{"compound": "monoclinic SnGeS2Se2", "space_group": "#6", "system": "nanosheet, 3-layer stack", "method": "HSE06", "calculated minimum direct band gap [eV]": 0.689}